Relaxed structures from a DFT study of dicobalt hexacarbonyl tert-butylacetylene adsorbed on bare β-Ga2O3(010)

They can include metastable forms and reference structures, such as a clean host or a free molecule. Learned potentials proposed many of the starting structures, and made any amorphous part.

A slab (C12Co2Ga48H10O78), relaxed in r2SCAN+rVV10 with the first 40 atoms held:
150
Lattice="11.595 0 0 -2.9132 11.8541 0 0 0 32" pbc="T T F"
O 1.456 0.069 5.014
O 7.253 0.069 5.014
O 1.499 3.641 5.036
O 7.296 3.641 5.036
O 4.134 3.983 5
O 9.931 3.983 5
O -1.263 7.878 5.001
O 4.535 7.878 5.001
O 1.372 8.219 5.035
O 7.17 8.219 5.035
O 1.415 11.791 5.014
O 7.213 11.791 5.014
Ga 1.415 1.8 5.404
Ga 7.213 1.8 5.404
Ga -0.049 4.481 5.366
Ga 5.748 4.481 5.366
Ga 2.92 7.38 5.366
Ga 8.718 7.38 5.366
Ga 1.456 10.06 5.404
Ga 7.253 10.06 5.404
Ga 4.34 0.983 6.488
Ga 10.137 0.983 6.488
Ga 3.006 4.064 6.47
Ga 8.803 4.064 6.47
Ga -0.135 7.796 6.471
Ga 5.663 7.796 6.471
Ga -1.469 10.877 6.488
Ga 4.329 10.877 6.488
O 0.099 5.854 6.574
O 5.896 5.854 6.574
O 2.772 6.006 6.574
O 8.57 6.006 6.574
O 0.068 2.008 6.723
O 5.866 2.008 6.723
O 2.818 2.07 6.684
O 8.616 2.07 6.684
O 0.053 9.79 6.684
O 5.85 9.79 6.684
O 2.803 9.852 6.723
O 8.6 9.852 6.723
O 4.183 4.074 8.045
O -1.337 7.8 8.038
O 4.295 0.008 8.099
O 10.092 0.018 8.108
O 1.552 3.878 8.12
O 7.367 3.876 8.11
O 9.99 4.073 8.051
O 4.473 7.799 8.051
O 1.303 7.995 8.143
O 7.097 7.991 8.116
O -1.411 11.849 8.091
O 4.37 11.821 8.127
Ga 1.323 1.904 8.25
Ga 7.145 1.884 8.24
Ga 0.007 4.925 8.198
Ga 5.808 4.906 8.187
Ga 2.859 6.946 8.189
Ga 8.638 6.943 8.185
Ga 1.565 9.966 8.233
Ga 7.329 9.968 8.244
Ga 2.994 4.021 9.53
Ga 8.8 4.024 9.537
Ga -0.177 7.83 9.512
Ga 5.66 7.833 9.537
Ga 4.326 1.047 9.608
O 2.767 2.059 9.647
Ga -1.462 10.87 9.614
Ga 10.11 1.007 9.652
O 0.148 1.831 9.748
O 5.947 1.879 9.713
O 8.569 2.054 9.661
O 0.055 5.95 9.709
O 2.806 5.93 9.689
O 5.845 5.931 9.687
O 8.651 5.939 9.692
O 0.095 9.793 9.684
O 5.903 9.8 9.676
O 8.532 9.992 9.735
Ga 4.354 10.842 9.686
O 2.729 9.986 9.762
O 4.249 3.969 11.019
O 10.061 3.959 11.041
O 1.502 3.86 11.095
O 7.319 3.891 11.075
O -1.362 7.923 11.067
O 4.411 7.89 11.059
O 7.186 7.973 11.094
O 4.24 0.052 11.183
O 1.465 8.046 11.23
Ga 1.457 10.008 11.216
O -1.348 11.784 11.244
O 10.01 0.046 11.264
Ga 7.061 1.926 11.321
Ga -0.004 4.947 11.31
Ga 5.787 4.947 11.29
Ga 2.913 6.849 11.305
Ga 8.697 6.891 11.303
Ga 7.374 9.957 11.324
O 4.404 11.818 11.29
Ga 1.275 1.883 11.356
Ga 2.938 4.076 12.358
Ga 8.729 4.126 12.364
Ga -0.018 7.714 12.375
Ga 5.76 7.712 12.354
Ga -1.478 10.422 12.456
Ga 4.296 1.269 12.587
Ga 10.128 1.336 12.588
O 5.862 2.065 12.705
O 2.792 2.264 12.729
O 8.593 2.309 12.733
O 5.892 9.539 12.675
O 0.083 9.567 12.747
O 0.133 1.982 12.794
O 2.863 5.803 12.784
O 8.692 5.854 12.783
O 0.016 5.994 12.791
O 5.804 5.985 12.772
O 8.52 9.866 12.802
Ga 4.61 10.794 12.791
O 2.726 10.259 12.938
H 3.901 8.18 13.904
C 2.518 11.128 13.931
O 1.431 11.742 14.009
O 9.677 0.271 14.342
C 5.658 11.764 14.593
H 1.619 8.887 14.742
H 3.911 6.671 14.784
C 4.166 7.726 14.864
H 5.241 7.816 15.041
Co 4.024 11.506 15.069
C 6.507 1.388 15.334
H 1.586 7.294 15.502
O 6.251 2.446 15.661
C 1.868 8.34 15.651
C 3.372 8.415 15.968
O 7.548 9.087 15.97
C 3.764 9.858 16.123
C 6.689 9.749 16.314
H 1.274 8.752 16.469
C 3.39 10.957 16.792
Co 5.343 10.766 16.959
H 3.262 6.661 17.213
C 3.631 7.685 17.295
C 8.921 0.51 17.413
H 4.698 7.644 17.52
H 2.634 11.333 17.463
O 9.322 1.544 17.675
H 3.113 8.172 18.123
C 5.255 10.13 18.582
O 5.206 9.751 19.658

A slab (C12Co2Ga48H10O78), relaxed in r2SCAN+rVV10 with the first 40 atoms held:
150
Lattice="11.595 0 0 -2.9132 11.8541 0 0 0 32" pbc="T T F"
O 1.456 0.069 5.014
O 7.253 0.069 5.014
O 1.499 3.641 5.036
O 7.296 3.641 5.036
O 4.134 3.983 5
O 9.931 3.983 5
O -1.263 7.878 5.001
O 4.535 7.878 5.001
O 1.372 8.219 5.035
O 7.17 8.219 5.035
O 1.415 11.791 5.014
O 7.213 11.791 5.014
Ga 1.415 1.8 5.404
Ga 7.213 1.8 5.404
Ga -0.049 4.481 5.366
Ga 5.748 4.481 5.366
Ga 2.92 7.38 5.366
Ga 8.718 7.38 5.366
Ga 1.456 10.06 5.404
Ga 7.253 10.06 5.404
Ga 4.34 0.983 6.488
Ga 10.137 0.983 6.488
Ga 3.006 4.064 6.47
Ga 8.803 4.064 6.47
Ga -0.135 7.796 6.471
Ga 5.663 7.796 6.471
Ga -1.469 10.877 6.488
Ga 4.329 10.877 6.488
O 0.099 5.854 6.574
O 5.896 5.854 6.574
O 2.772 6.006 6.574
O 8.57 6.006 6.574
O 0.068 2.008 6.723
O 5.866 2.008 6.723
O 2.818 2.07 6.684
O 8.616 2.07 6.684
O 0.053 9.79 6.684
O 5.85 9.79 6.684
O 2.803 9.852 6.723
O 8.6 9.852 6.723
O 4.182 4.073 8.045
O -1.336 7.799 8.039
O 4.473 7.799 8.049
O 4.295 0.008 8.1
O 10.091 0.02 8.107
O 1.553 3.876 8.121
O 7.369 3.876 8.11
O 9.99 4.072 8.053
O 1.303 7.995 8.143
O 7.098 7.99 8.115
O -1.41 11.849 8.092
O 4.369 11.82 8.129
Ga 1.324 1.903 8.249
Ga 7.144 1.884 8.237
Ga 0.008 4.924 8.198
Ga 5.808 4.904 8.187
Ga 2.86 6.947 8.188
Ga 8.639 6.942 8.186
Ga 1.565 9.965 8.236
Ga 7.329 9.969 8.241
Ga 2.995 4.022 9.533
Ga 8.801 4.026 9.539
Ga -0.176 7.83 9.514
Ga 5.661 7.832 9.533
Ga 4.327 1.043 9.612
Ga 10.113 1.011 9.648
Ga -1.461 10.868 9.615
O 0.152 1.832 9.748
O 5.944 1.886 9.705
O 2.767 2.055 9.654
O 8.567 2.055 9.663
O 0.053 5.948 9.709
O 2.803 5.93 9.686
O 5.851 5.93 9.684
O 8.653 5.94 9.695
O 0.096 9.792 9.685
O 5.904 9.802 9.67
O 8.529 9.997 9.733
Ga 4.353 10.841 9.689
O 2.729 9.986 9.767
O 4.253 3.975 11.018
O 10.064 3.952 11.046
O 4.408 7.883 11.047
O 1.512 3.863 11.094
O 7.326 3.894 11.08
O -1.364 7.926 11.068
O 7.183 7.976 11.092
O 4.245 0.047 11.188
O 1.46 8.045 11.227
Ga 1.456 10.004 11.225
O -1.348 11.777 11.247
O 10.011 0.059 11.267
Ga 1.298 1.881 11.349
Ga 7.062 1.93 11.307
Ga 0.001 4.942 11.308
Ga 5.791 4.951 11.291
Ga 2.909 6.847 11.303
Ga 8.694 6.894 11.306
Ga 7.364 9.966 11.315
O 4.398 11.828 11.287
Ga 5.751 7.723 12.345
Ga 2.946 4.079 12.362
Ga 8.733 4.128 12.37
Ga -0.02 7.712 12.375
Ga -1.487 10.412 12.456
Ga 4.306 1.262 12.595
Ga 10.15 1.368 12.567
O 5.864 9.563 12.627
O 5.868 2.072 12.688
O 2.805 2.264 12.724
O 0.157 1.992 12.79
O 8.605 2.31 12.751
O 2.877 5.808 12.783
O 8.696 5.857 12.787
O 0.019 5.991 12.786
O 5.818 5.996 12.771
O 0.078 9.563 12.754
O 8.506 9.863 12.798
Ga 4.6 10.828 12.806
O 2.725 10.24 12.966
H 3.973 8.306 13.939
C 2.536 11.121 13.95
O 1.457 11.754 14.02
O 9.748 0.261 14.41
C 5.724 11.811 14.642
H 4.361 6.73 14.66
H 6.517 9.045 14.79
C 3.968 7.725 14.868
H 2.917 7.621 15.145
Co 4.08 11.501 15.078
C 6.492 1.375 15.27
H 6.602 7.393 15.425
O 6.241 2.453 15.526
C 6.275 8.413 15.645
C 4.78 8.42 15.969
C 4.235 9.808 16.138
C 3.103 10.464 16.417
H 6.856 8.77 16.497
H 2.043 10.328 16.571
H 4.833 6.594 17.109
C 4.554 7.637 17.273
Co 4.527 11.227 17.482
C 6.313 11.356 17.499
O 7.451 11.426 17.52
H 3.507 7.668 17.583
C 6.825 0.926 18.132
H 5.174 8.028 18.079
O 6.428 1.892 18.587
C 4.245 10.334 18.959
O 4.041 9.795 19.944

A slab (C12Co2Ga48H10O78), relaxed in r2SCAN+rVV10 with the first 40 atoms held:
150
Lattice="11.595 0 0 -2.9132 11.8541 0 0 0 32" pbc="T T F"
O 1.456 0.069 5.014
O 7.253 0.069 5.014
O 1.499 3.641 5.036
O 7.296 3.641 5.036
O 4.134 3.983 5
O 9.931 3.983 5
O -1.263 7.878 5.001
O 4.535 7.878 5.001
O 1.372 8.219 5.035
O 7.17 8.219 5.035
O 1.415 11.791 5.014
O 7.213 11.791 5.014
Ga 1.415 1.8 5.404
Ga 7.213 1.8 5.404
Ga -0.049 4.481 5.366
Ga 5.748 4.481 5.366
Ga 2.92 7.38 5.366
Ga 8.718 7.38 5.366
Ga 1.456 10.06 5.404
Ga 7.253 10.06 5.404
Ga 4.34 0.983 6.488
Ga 10.137 0.983 6.488
Ga 3.006 4.064 6.47
Ga 8.803 4.064 6.47
Ga -0.135 7.796 6.471
Ga 5.663 7.796 6.471
Ga -1.469 10.877 6.488
Ga 4.329 10.877 6.488
O 0.099 5.854 6.574
O 5.896 5.854 6.574
O 2.772 6.006 6.574
O 8.57 6.006 6.574
O 0.068 2.008 6.723
O 5.866 2.008 6.723
O 2.818 2.07 6.684
O 8.616 2.07 6.684
O 0.053 9.79 6.684
O 5.85 9.79 6.684
O 2.803 9.852 6.723
O 8.6 9.852 6.723
O 4.182 4.074 8.047
O -1.332 7.797 8.044
O 4.474 7.798 8.05
O 4.294 0.009 8.098
O 10.091 0.018 8.107
O 1.553 3.878 8.121
O 7.369 3.877 8.111
O 9.99 4.071 8.053
O 1.303 7.994 8.142
O 7.101 7.989 8.116
O 4.37 11.823 8.124
O -1.412 11.851 8.09
Ga 1.322 1.906 8.249
Ga 7.144 1.887 8.236
Ga 0.008 4.924 8.197
Ga 5.809 4.905 8.188
Ga 2.859 6.946 8.189
Ga 8.643 6.94 8.189
Ga 1.562 9.964 8.234
Ga 7.331 9.967 8.242
Ga 2.996 4.025 9.537
Ga 8.803 4.024 9.54
Ga -0.17 7.827 9.524
Ga 5.663 7.831 9.532
Ga 4.324 1.048 9.607
Ga 10.112 1.01 9.646
Ga -1.46 10.871 9.612
O 0.15 1.836 9.75
O 5.942 1.889 9.704
O 2.764 2.06 9.653
O 8.566 2.055 9.664
O 0.052 5.943 9.709
O 2.808 5.932 9.689
O 5.853 5.929 9.688
O 8.655 5.936 9.698
O 0.094 9.794 9.68
O 5.905 9.801 9.672
O 8.531 9.998 9.734
Ga 4.351 10.836 9.676
O 2.727 9.985 9.761
O 10.064 3.942 11.049
O 4.256 3.972 11.023
O 4.413 7.888 11.049
O 1.515 3.866 11.101
O 7.322 3.887 11.089
O -1.355 7.921 11.079
O 7.193 7.976 11.092
O 4.238 0.056 11.178
O 1.455 8.041 11.215
Ga 1.451 10.008 11.22
O -1.35 11.783 11.242
O 10.009 0.057 11.265
Ga 1.303 1.885 11.35
Ga 7.057 1.925 11.306
Ga -0.002 4.941 11.307
Ga 5.79 4.953 11.297
Ga 2.912 6.854 11.306
Ga 8.705 6.892 11.31
Ga 7.368 9.963 11.318
O 4.404 11.826 11.269
Ga 5.766 7.715 12.34
Ga 2.95 4.091 12.37
Ga 8.732 4.123 12.374
Ga -0.003 7.711 12.394
Ga -1.487 10.413 12.447
Ga 4.304 1.261 12.591
Ga 10.153 1.373 12.555
O 5.879 2.046 12.704
O 2.81 2.272 12.731
O 5.867 9.547 12.652
O 0.075 9.569 12.74
O 0.163 1.982 12.797
O 8.609 2.304 12.767
O 2.896 5.821 12.792
O 8.696 5.851 12.787
O 0.022 5.984 12.784
O 5.813 5.996 12.779
O 8.505 9.877 12.801
Ga 4.587 10.802 12.77
O 2.708 10.238 12.901
C 2.536 11.102 13.914
O 1.457 11.734 14.004
O 9.765 0.233 14.432
O 1.763 7.938 14.667
C 5.759 11.739 14.669
Co 4.095 11.433 15.045
C 6.578 1.297 15.247
O 6.598 8.169 15.234
C 2.675 8.407 15.166
O 6.32 2.361 15.549
C 5.578 8.579 15.538
Co 3.994 9.19 16.099
C 3.128 10.831 16.64
H 7.191 11.04 16.843
C 4.425 10.888 16.951
H 2.14 11.113 16.971
H 8.801 1.403 17.06
C 3.84 8.173 17.519
C 6.775 10.771 17.815
H 6.754 9.683 17.889
C 8.362 1.038 17.99
C 5.378 11.359 18.011
H 7.373 1.483 18.105
O 3.736 7.491 18.43
H 7.447 11.152 18.586
H 8.99 1.38 18.816
H 4.765 9.819 19.436
C 4.818 10.906 19.37
H 3.82 11.315 19.538
H 5.474 11.259 20.167

A slab (C12Co2Ga48H10O78), relaxed in r2SCAN+rVV10 with the first 40 atoms held:
150
Lattice="11.595 0 0 -2.9132 11.8541 0 0 0 32" pbc="T T F"
O 1.456 0.069 5.014
O 7.253 0.069 5.014
O 1.499 3.641 5.036
O 7.296 3.641 5.036
O 4.134 3.983 5
O 9.931 3.983 5
O -1.263 7.878 5.001
O 4.535 7.878 5.001
O 1.372 8.219 5.035
O 7.17 8.219 5.035
O 1.415 11.791 5.014
O 7.213 11.791 5.014
Ga 1.415 1.8 5.404
Ga 7.213 1.8 5.404
Ga -0.049 4.481 5.366
Ga 5.748 4.481 5.366
Ga 2.92 7.38 5.366
Ga 8.718 7.38 5.366
Ga 1.456 10.06 5.404
Ga 7.253 10.06 5.404
Ga 4.34 0.983 6.488
Ga 10.137 0.983 6.488
Ga 3.006 4.064 6.47
Ga 8.803 4.064 6.47
Ga -0.135 7.796 6.471
Ga 5.663 7.796 6.471
Ga -1.469 10.877 6.488
Ga 4.329 10.877 6.488
O 0.099 5.854 6.574
O 5.896 5.854 6.574
O 2.772 6.006 6.574
O 8.57 6.006 6.574
O 0.068 2.008 6.723
O 5.866 2.008 6.723
O 2.818 2.07 6.684
O 8.616 2.07 6.684
O 0.053 9.79 6.684
O 5.85 9.79 6.684
O 2.803 9.852 6.723
O 8.6 9.852 6.723
O -1.311 7.757 8.043
O 4.288 0.047 8.126
O 7.282 0.029 8.053
O 10.079 0.011 8.097
O 4.177 4.083 8.109
O 9.977 4.066 8.055
O 4.505 7.778 8.075
O 1.302 7.97 8.092
O 7.128 7.974 8.118
O -1.429 11.844 8.116
Ga 1.342 1.903 8.209
Ga 7.093 1.925 8.246
O 1.582 3.877 8.153
O 7.343 3.883 8.152
Ga 0.015 4.892 8.187
Ga 5.793 4.947 8.217
Ga 8.667 6.92 8.191
Ga 2.868 6.955 8.178
Ga 1.51 9.978 8.215
Ga 7.345 9.961 8.249
Ga -0.122 7.781 9.517
Ga 5.729 7.872 9.547
Ga 4.321 10.82 9.507
Ga 10.091 0.976 9.635
Ga 8.821 4.004 9.562
O 0.077 9.782 9.612
O 5.882 9.798 9.596
Ga 4.308 1.039 9.695
O 0.079 1.93 9.652
O 5.932 1.875 9.743
O 8.551 2.042 9.704
O 2.737 2.076 9.718
Ga 3.021 4.059 9.651
O 0.101 5.872 9.713
O 8.599 5.896 9.69
O 2.891 5.987 9.715
O 2.727 9.92 9.68
O 8.515 10.011 9.743
Ga -1.453 10.847 9.671
O 5.802 5.959 9.753
O -1.379 7.854 10.98
Ga 1.248 1.885 11.136
O 10.083 3.946 11.084
O 1.333 8.006 11.051
O 7.181 7.992 11.09
O 4.475 11.679 11.142
O 7.306 3.825 11.169
O 4.219 3.988 11.196
Ga 2.907 7.04 11.242
O 4.404 8.189 11.207
Ga 1.406 9.933 11.185
O -1.385 11.844 11.235
O 1.261 11.828 11.178
O 10.095 0.089 11.29
Ga 7.118 1.825 11.303
O 1.633 3.864 11.289
Ga 0.052 4.934 11.348
Ga 5.802 4.92 11.327
Ga 8.701 6.881 11.28
Ga 7.539 9.992 11.421
Ga 4.394 10.103 12.145
Ga 8.743 4.128 12.417
Ga 5.875 7.713 12.443
Ga -0.108 7.758 12.36
Ga 10.252 1.486 12.491
Ga 3.03 4.372 12.634
O 5.984 1.731 12.731
O 0.292 2.058 12.699
O 0.07 9.569 12.651
O 2.699 10.258 12.722
Ga 5.061 0.227 12.793
O 8.7 2.307 12.834
O 8.599 5.866 12.766
O -0.054 6.028 12.782
O 5.724 5.99 12.792
O 2.812 6.141 12.753
O 5.961 9.536 12.836
O 8.704 9.814 12.775
Ga -1.372 10.735 12.788
H 4.428 2.947 14.106
O 3.83 0.215 14.162
O 1.644 0.022 14.269
C 3.411 3.491 14.365
C 2.704 0.667 14.601
H 1.406 5.748 14.631
H 3.949 6.535 14.679
O 7.246 4.799 15.279
C 6.295 4.191 15.429
O 6.497 0.569 15.54
C 5.871 1.522 15.536
C 0.893 2.542 15.487
O -0.246 2.659 15.453
C 3.284 4.074 15.643
Co 2.597 2.288 15.666
Co 4.948 3.053 15.748
C 1.484 5.765 15.717
C 3.889 6.495 15.767
H 0.741 5.088 16.14
H 1.24 6.776 16.053
H 3.551 7.465 16.139
C 2.896 5.41 16.215
H 4.882 6.306 16.179
C 2.425 1.604 17.279
C 4.948 3.005 17.496
C 2.866 5.362 17.744
H 2.259 4.527 18.101
H 2.433 6.288 18.127
H 3.869 5.271 18.162
O 2.305 1.122 18.311
O 5.023 2.93 18.633
